DFT results

Formula; Case; Functional; Remark; O K-edge absorption cross section at the 1st of 3 peaks [Mb]; O K-edge absorption cross section at the 2nd of 3 peaks [Mb]; Absolute height of the 3rd of 3 oxygen K-edge absorption peaks [Mb]
InGaZnO4 (amorphous); O atom (neighbours Ga at 1.83 Å (which has 4 O), In at 2.07 Å (6 O), In at 2.13 Å (6 O)), defect-free, quenched sample 8, rearranged to a lower form, 1 eV broadening, energy scale calibrated to ZnO's measured peak; r2SCAN with a full core hole; "not checked against measurements; a learned potential made the glass"; 0.77; 0.79; 0.91